- SrPb2O2BrCl (space group P-1): B1WC (remark: doubtful: it includes the strain energy of another functional's geometry) energy of mixing from SrPb2O2Cl2 and SrPb2O2Br2 in the C2/m structure 1.273 meV/atom